hydroxylated α-cristobalite SiO2(101) (single silanols, 4.9 OH/nm²), band of the rock of CH3 bonded to Si (mixed with the bend of OH bonded to Si; the highest in wavenumber of 3 such; 4 modes per cell) at the reacting site after the step O-H* + SiMe3(NMe2) → O-SiMe3* + HNMe2, cell area 1.6 nm² by HSE06-D3(BJ) (remark: not checked against measurements; the product may have lower forms) → out-of-plane IR intensity per cell 82 km/mol